Computed values

Cu$_3$NiZn$_4$ (I4/mmm); DFT-LDA; theoretical bandgap energy: 0.0 eV
ZrSnS4 (P2/m), sheet, 2 layers; TPSS; ionisation energy: 6.6 eV
PbBi (P4/mmm), (110) surface, 12.2 Å film; SevenNet-l3i5 (machine-learned potential); surface energy γ: 0.2 J m⁻²
In2NP (R3m), (11-20) surface, 5.7 Å film; r2SCAN meta-GGA; ionisation energy: 5.2 eV
SrMg$_4$Ti (P$\bar{6}$m2), neutral antisite Mg on the Ti sublattice, 36-atom cell; DFT-LDA; density of states within about 0.4 eV of the Fermi energy: 0.942 states/eV per atom; spin polarization P close to the Fermi level: -0.44 %; M$_{tot}$ per cell: 1.125 μB; maximum spin magnetic moment on a single atom: 0.225 μB
K$_4$PCl (R$\bar{3}$m), S-on-P substitution, 1 in 4; DFT (PBEsol); a-axis length: 5.467 Å; unit-cell parameter c: 25.94 Å; average distance from the impurity site to the 8 nearest atoms: 3.221 Å; atomic volume change ΔΩ/Ω$_0$: 0.013 %
zinc-blende HgSe (F-43m), (110) surface, 4.4 Å film; TPSS (remark: doubtful: it includes the strain energy of another functional's geometry); surface energy γ: 0.1 J m⁻²
wurtzite SiGe (P63mc), As substituting for Ge, 25% As; WC (remark: doubtful); M$_{tot}$ per cell: 0.022 μB; maximum spin magnetic moment on a single atom: 0.004 μB
SnSi7C8 (Cm), neutral C vacancy (site 8 of 8), 32-atom cell; r2SCAN meta-GGA; average outward relaxation of the first-neighbor shell around the defect: -0.007 Å; largest host-atom relaxation distance: 0.550 Å
WZ indium phosphide(10$\bar{1}$0) surface, 14.6 Å film; HSE06@PBE; ionisation energy: 5.5 eV [expt.: InP (phase not stated): ionisation energy 5.69 eV (photothreshold)]
In$_5$GaN$_3$As$_3$ (P31m); MACE-MPA-0 (machine-learned potential); shear modulus (VRH average): 21.85 GPa; Young's modulus (Voigt–Reuss–Hill average): 59.61 GPa; second-order elastic constant C$_{11}$: 96.67 GPa; second-order elastic constant C$_{12}$: 55.99 GPa; second-order elastic constant C$_{13}$: 56.37 GPa; second-order elastic constant C$_{33}$: 134.4 GPa
HfSSe (C2/m), 2D sheet, 3 layers; HSE06@PBE; theoretical minimum direct energy gap: 1.500 eV
NiCuSb$_2$(10$\bar{1}$0) surface (P$\bar{3}$m1), 7.0 Å film; r2SCAN meta-GGA; average distance from each atom to its closest neighbor: 2.507 Å; film thickness (nucleus to nucleus): 5.656 Å; minimum atomic pair distance r$_{min}$: 2.456 Å
NbMn2Al (Fm-3m); PET-OMat-S (machine-learned potential); cell volume per atom: 14 Å^3/atom
Si$_3$C$_2$Ge(100) surface (Imm2), 9.7 Å film; DFT (PBE); average distance from each atom to its closest neighbor: 1.963 Å; film thickness (nucleus to nucleus): 9.561 Å; minimum atomic pair distance r$_{min}$: 1.805 Å
ScSbSeTe2 (R3m), sheet, 1 layer; DFT-LDA (remark: doubtful); EA: 3.7 eV
ScLuO$_3$(001) surface (C2/m), 17.6 Å film; PW91; ionisation energy: 6.2 eV
RbLaCl$_4$(11$\bar{2}$0) surface (R$\bar{3}$m), 10.2 Å film; DFT (PBE); EA: 2.9 eV
CsCl-type TiZn(110) surface, 6.6 Å film; DFT (PBEsol); electron work function: 4.4 eV
ZnCl2 (I-42d), (110) surface, 8.3 Å film; DFT (PBE); average distance from each atom to its closest neighbor: 2.229 Å; film thickness (nucleus to nucleus): 7.668 Å; minimum atomic pair distance r$_{min}$: 2.118 Å
AlB2-type ScB2 (P6/mmm), (11-20) surface, 10.9 Å film; AM05 (remark: doubtful); density of states within about 0.2 eV of the Fermi energy: 0.368 states/eV per atom
indium(III) bromide (C2/m); DFT-LDA; theoretical bandgap energy: 2.1 eV
CoNi3Si8 (Pmmm), neutral Si vacancy (next to 2 Co, 2 Ni and 6 Si), 24-atom cell, from the pure elements; DFT (PBEsol); ΔE$_f$: 2.0 eV
titanium monosilicide, (010)-cut slab, about 12 Å thick; SCAN; theoretical bandgap energy: 0.0 eV
wurtzite cadmium selenide(10$\bar{1}$0) surface (P6$_3$mc), 7.4 Å film; PBEsol+D3(BJ); ionisation energy: 5.7 eV [expt.: CdSe (wurtzite, P63mc): ionisation energy 6.5 eV]
Zr$_4$S$_5$O$_3$ (Pm); SevenNet-l3i5 (machine-learned potential); formation enthalpy: -2.0 eV per atom
SnPb$_3$CGe$_3$ (Amm2); MACE-MPA-0 (machine-learned potential); bulk modulus B$_0$: 50 GPa
Heusler TiAlCo2 (Fm-3m); RPBE (remark: doubtful); net spin moment: 0.3 μB per atom [expt.: saturation moment per atom 0.185 μB (L2_1 Heusler)]
In$_3$AlO$_6$ (R3); MACE-MPA-0 (machine-learned potential); shear modulus (VRH average): 75.54 GPa; Young's modulus (Voigt–Reuss–Hill average): 196.6 GPa; second-order elastic constant C$_{11}$: 295.7 GPa; second-order elastic constant C$_{12}$: 138.8 GPa; second-order elastic constant C$_{13}$: 100.5 GPa; second-order elastic constant C$_{33}$: 234.3 GPa
Al$_3$NPAs(11$\bar{2}$0) surface (P3m1), 3.7 Å film; HSEsol; theoretical bandgap energy: 2.4 eV
GaAl$_3$As$_4$ (Amm2); DFT (PBEsol); a-axis length: 4.015 Å; unit-cell edge length b: 8.029 Å; unit-cell parameter c: 11.35 Å; crystal density: 4.087 g cm⁻³; average distance from each atom to its closest neighbor: 2.457 Å; average distance between Ga and its 4 nearest neighbours: 2.459 Å
CdHgZnTe$_3$(010) surface (Cm), 6.9 Å film; DFT (PBEsol); EA: 4.0 eV